Computed values

scalar-relativistic r²SCAN run on isolated neutral Sr–In atom pair, lowest-energy electronic solution found finished: ε_HOMO(R = 2.2 Å) = -3.45 eV, ε_HOMO(R = 2.4 Å) = -3.57 eV, ε_HOMO(R = 2.6 Å) = -3.42 eV, ε_HOMO(R = 2.8 Å) = -3.22 eV
PBEsol on HSE06 geometries run on InGaZnO4 (IGZO) in P2/m, Co_Ga center, Ga and Zn ordered in rows, charge +1, spin 3/2, about Cs symmetry, nucleus: In with 6 O at 2.15 to 2.31 Å, 3.68 Å from the atom with the most spin (remark: the ground state is unsure) finished: indium-115 quadrupole coupling constant eQV_zz/h = 213 MHz, net unpaired spin inside the atomic Voronoi polyhedron = 0.000 electrons
rev-vdW-DF2//r²SCAN+rVV10 run on β-Si3N4(0001) substrate with reactive-site densities of 6.0 NH2/nm² and 6.0 NH/nm², reaction N-Hf(C5H5)(NMe2)2* + NH3 + NH3 → N-Hf(C5H5)(NH2)(NMe2)* + HNMe2 + NH3 (co-reactant's ligand exchange; following N-H* + HfCp(NMe2)3 → N-Hf(C5H5)(NMe2)2* + HNMe2; the grafted Hf is bonded to one NH of the surface), 1.50 nm² supercell (remark: r2SCAN+rVV10 missed its lab check on barriers) finished: Ea from the adsorbed state = 0.90 eV, apparent barrier referenced to separated reactants = 0.18 eV, barrier for the back reaction of the adsorbed products = 0.43 eV
rev-vdW-DF2 run on solid Rh(C6H8)(C5H4Me) (C6H8 has SMILES C1=CCCC=C1), P21/c molecular solid, 4 f.u. in each primitive cell, hypothetical packing borrowed from the analogous iridium compound finished: volumetric mass density = 1.810 g/cm^3, lattice repeat distance along the unique axis = 27.010 angstrom
r²SCAN+rVV10 run on Pca2_1 ZrO2 (001) slab in vacuum (6 cation layers), polar axis along c, uptake of 1 HCl per face per 27 Å² cell, face polarity as cut (remark: not checked against measurements; the film left that phase as it relaxed, and what it became depends on the search) finished: average M–O_4c bond length on the positive polar face = 2.21 angstrom, mean net Bader charge of O coordinated to 4 metal atoms at the positive polar face = -1.35 e, average cation–OH bond length for 2-fold coordinated OH on the positive polar surface = 2.13 angstrom, mean net charge from Bader analysis of OH with 2 cation neighbours on the polarisation's positive face = -0.67 e
DFT-PBEsol run on IrSn2 in Fm-3m, r2SCAN lattice parameters and atomic positions finished: ρ₀λ product (constant mean free path approximation) = 11.6 ×10⁻¹⁶ Ω m²
PBEsol on HSE06 geometries run on amorphous In3GaZn2O8 with an amorphous Al2O3 overlayer, O vacancy with added H (charge +3; 2.2 Å into the amorphous In3GaZn2O8 from the interface; nearest its centre are H at 0.0 Å, O at 1.0 Å and O at 1.9 Å) in a stack (remark: atoms' shifts narrowly missed their lab check; one small model of the interface; includes a wider rearrangement of the stack; atoms move off their sites; the passivant doesn't stay bonded at the defect) finished: defect-induced In 3d core-level binding-energy shift without final-state effects, for an individual atom 3.4 Å from the defect centre = 0.63 eV, defect-induced O 1s core-level binding-energy shift without final-state effects, for an individual atom 3.6 Å from the defect centre = 0.81 eV, defect-induced O 1s core-level binding-energy shift without final-state effects, for an individual atom 3.7 Å from the defect centre = 0.27 eV
optB88-vdW//r²SCAN+rVV10 run on W (110), bare, reaction Hf(OtBu)4 → Hf(OtBu)3* + OtBu* (Hf(OtBu)4 = tetrakis(tert-butoxo)hafnium), surface cell area 1.48 nm² (remark: r2SCAN+rVV10 missed its lab check on barriers; crowded by its periodic images) finished: activation barrier relative to the adsorbed state = 0.46 eV, transition-state energy referenced to the reactants at infinite separation = -2.42 eV
DFT-HSE06 run on vacant N site near the boundary between SiO2 and GaN(1-100), GaN side of interface 2, depth 3.4 Å, 4 Ga first neighbours (remark: one site in one model; this method missed its lab check) finished: A_iso(69Ga) of the atom with the highest spin population, q = 0 = 1349.1 MHz
r²SCAN+rVV10 run on o-Hf0.5Zr0.5O2 (Pca2₁, polar), (111) film, +1% biaxial strain, one Hf16Zr16O64 SQS finished: ⟨Z*⟩ of Hf = 5.25 e, ⟨Z*⟩ of Zr = 5.33 e, ⟨Z*⟩ of O = -2.64 e
detailed balance with unit sticking on RPBE//rev-vdW-DF2 run on adsorbed Al(C2H5)2Cl on Al/Ir-terminated IrAl(110) (remark: the same calculation in rev-vdW-DF2 missed its lab check on binding energies) finished: base-10 logarithm of the desorption rate constant in s⁻¹ at 200 °C = 11.6, base-10 logarithm of the desorption rate constant in s⁻¹ at 300 °C = 12.8, base-10 logarithm of the desorption rate constant in s⁻¹ at 400 °C = 13.7
r²SCAN + SOC + Boltzmann transport with a constant relaxation time run on Heusler ScPd2In in Fm-3m, r2SCAN structure (remark: the same calculation in r2SCAN missed its lab check on Hall coefficients for a constant mean free path; the lattice has imaginary phonons at 295 K in one or more functionals) finished: ordinary Hall coefficient for ωcτ ≪ 1 at 295 K (RH < 0 for electrons) = 0.280 ×10⁻¹⁰ m³/C
r²SCAN+rVV10 run on wurtzite AlN with 8.33% Lu on the cation sublattice, (0001) layer under equibiaxial strain of 0%, one Al44Lu4N48 special quasi-random cell, domain-wall-free polarity inversion through the h-BN-like layered structure (remark: not checked against measurements) finished: ferroelectric switching energy barrier = 402.0 meV per formula unit, total energy change on polarization reversal with the dopant configuration frozen = 0.3 meV per formula unit, half the switched polarization along c = 128.2 μC cm⁻²
r²SCAN on r²SCAN+rVV10 geometries run on low-cristobalite SiO2 (101) facet terminated by single silanols at 4.9/nm², Si atom (in C4H13N2Si; bonded to H and 2 N, and to O of the surface) of the adsorbed product of the step O-H* + SiH(NMe2)3 → O-SiH(NMe2)2* + HNMe2, adsorbed at an areal density of 0.61/nm² (remark: the product may have lower forms) finished: ground-state QTAIM charge of Si = 3.01 e, Bader charge on core-ionised Si, counting the hole's positive charge = 2.86 e, adsorbate Bader electron gain in the core-hole state (overstates charge transfer) = 0.21
scalar-relativistic r²SCAN run on an isolated pair of neutral He and Cr atoms, lowest electronic state found finished: ε_HOMO(R = 1.2 Å) = -3.67 eV, ε_HOMO(R = 1.3 Å) = -3.06 eV, ε_HOMO(R = 1.4 Å) = -3.16 eV, ε_HOMO(R = 1.5 Å) = -3.26 eV, ε_HOMO(R = 1.6 Å) = -3.35 eV, ε_HOMO(R = 1.8 Å) = -3.51 eV
a collision-limit estimate on ωB97M(2)//PBE0-D3(BJ) run on gas-phase reaction GaH2(NMe2) → GaH2 + NMe2 (remark: not checked against measurements) finished: log10 k∞ (s⁻¹), upper bound, 200 °C = -19.2, log10 k∞ (s⁻¹), upper bound, 300 °C = -12.6, log10 k∞ (s⁻¹), upper bound, 400 °C = -8.0